Computed values

DFT-r2SCAN gives the (010) facet of RuSbAs (space group P2_1/c) (film thickness 12.8 Å) a surface energy γ of 1.26 J m-2.

PET-OMAD-S (machine-learned potential) predicts that the (11-20) facet of Ba2SH2 (space group P-3m1) (film thickness 8.9 Å) has a surface energy γ of 0.51 J m-2.